Crystal  Space group  Case  Method  Remark  Result
tetragonal Cs₂Cd₂AsBi  P4mm, #99  Al_Cd defect, 1-in-8 replacement  r2SCAN+rVV10+SOC  -  average DOS within approximately ±0.4 eV of the Fermi level 0.119 states/eV per atom
hexagonal TiNbGaC  P6̄m2, #187  Si_C defect, 12.5% Si doping  DFT-HSE06  -  average DOS within approximately ±0.4 eV of the Fermi level 0.261 states/eV per atom
monoclinic Zr₃TaPt₂Ge₄  Cm, #8  -  DFT-HSE06  -  average DOS within approximately ±0.4 eV of the Fermi level 0.389 states/eV per atom
hexagonal Ca₂RhIn₃  P6₃/mmc, #194  neutral V_Ca defect, 36 atoms per supercell  DFT-HSE06  -  average DOS within approximately ±0.4 eV of the Fermi level 0.449 states/eV per atom
tetragonal Ta₃Mo₅  P4/mmm, #123  -  DFT-r2SCAN  -  average DOS within approximately ±0.4 eV of the Fermi level 0.551 states/eV per atom
orthorhombic Nb₁₃W₃  Amm2, #38  -  DFT-PBEsol  -  average DOS within approximately ±0.4 eV of the Fermi level 1.146 states/eV per atom
tetragonal Mg₂TiSn  P4/mmm, #123  Pb_Mg defect, 1-in-16 replacement  DFT-HSE06  -  average DOS within approximately ±0.4 eV of the Fermi level 0.456 states/eV per atom
tetragonal CuAl₂O₄ (copper aluminate)  I4₁/amd, #141  Cd_Cu defect, 1-in-4 replacement  DFT-r2SCAN  doubtful: the cells may differ in a second way, such as a distortion that only some of them made, so their differences needn't come from the stated change  average DOS within approximately ±0.4 eV of the Fermi level 0.124 states/eV per atom
rhombohedral Rh₃Cu₅  R3̄m, #166  neutral Rh_Cu defect (site 2 of 3), 32 atoms per supercell  r2SCAN+SOC  -  average DOS within approximately ±0.4 eV of the Fermi level 0.936 states/eV per atom
cubic ScTiMn₄  F4̄3m, #216  Zr_Sc defect, 1-in-4 replacement  WC  -  average DOS within approximately ±0.4 eV of the Fermi level 1.180 states/eV per atom; spin polarization around the Fermi energy 31.40 %; total magnetization of the cell 9.347 Bohr magnetons; largest local spin magnetic moment μ_spin 0.775 Bohr magnetons
monoclinic Ta₂PdS₆  C2/m, #12  -  r2SCAN+D3(BJ)  -  average DOS within approximately ±0.4 eV of the Fermi level 0.102 states/eV per atom
trigonal FeNi₂  P3̄m1, #164  Li_Ni defect, 1-in-18 replacement  DFT-PBEsol  -  average DOS within approximately ±0.4 eV of the Fermi level 1.109 states/eV per atom; spin polarization around the Fermi energy -38.33 %; total magnetization of the cell 32.82 Bohr magnetons; largest local spin magnetic moment μ_spin 2.512 Bohr magnetons
tetragonal Sc₂CuGa₂  P4/mbm, #127  neutral V_Ga defect, 30 atoms per supercell  DFT-HSE06  -  average DOS within approximately ±0.4 eV of the Fermi level 0.466 states/eV per atom
tetragonal La₂NiGa₁₀  I4/mmm, #139  neutral V_Ga defect (site 3 of 4), 26 atoms per supercell  DFT-HSE06  -  average DOS within approximately ±0.4 eV of the Fermi level 0.240 states/eV per atom
cubic Y₄Bi₃  I4̄3d, #220  neutral Biᵢ defect, 28 atoms per supercell  DFT-r2SCAN  -  average DOS within approximately ±0.4 eV of the Fermi level 0.766 states/eV per atom
hexagonal Ag₃In  P6₃/mmc, #194  Sn_In defect, 1-in-6 replacement  DFT-PBEsol  -  average DOS within approximately ±0.4 eV of the Fermi level 0.305 states/eV per atom
Hf3TaSe8  P-3m1  neutral Hf interstitial, 36-atom cell  SOGGA11  -  average DOS within approximately ±0.4 eV of the Fermi level 0.265 states/eV per atom
Au4In5Sn3  Fmm2  neutral Au vacancy, 24-atom cell  DFT (LDA)  doubtful  average DOS within approximately ±0.4 eV of the Fermi level 0.370 states/eV per atom
cubic PtCu₃  Pm3̄m, #221  Zr_Pt defect, 1-in-8 replacement  DFT-HSE06  -  average DOS within approximately ±0.4 eV of the Fermi level 0.263 states/eV per atom
δ-Al3Ni2  P-3m1  Hg substituting for Al (11-fold site), 1 in 18  HISS  -  average DOS within approximately ±0.4 eV of the Fermi level 0.222 states/eV per atom
trigonal V₃MnGa₂C₂  P3m1, #156  Pb_Ga defect (next to 6 Ga and 6 V), 25% Pb doping  DFT-PBEsol  doubtful  average DOS within approximately ±0.4 eV of the Fermi level 0.716 states/eV per atom; total magnetization of the cell 3.103 Bohr magnetons; largest local spin magnetic moment μ_spin 1.498 Bohr magnetons
tetragonal Hf₃Si₂  P4/mbm, #127  Al_Si defect, 1-in-12 replacement  DFT-r2SCAN  -  average DOS within approximately ±0.4 eV of the Fermi level 0.628 states/eV per atom
LaCu2O4  I41/a  neutral O vacancy, 28-atom cell  DFT-PBEsol  -  average DOS within approximately ±0.4 eV of the Fermi level 0.398 states/eV per atom; spin polarization around the Fermi energy 13.86 %; total magnetization of the cell 1.777 Bohr magnetons; largest local spin magnetic moment μ_spin 0.291 Bohr magnetons
pyrite-type ruthenium oxide  -  Sb_Ru defect, 1-in-8 replacement  SOGGA  -  average DOS within approximately ±0.4 eV of the Fermi level 0.582 states/eV per atom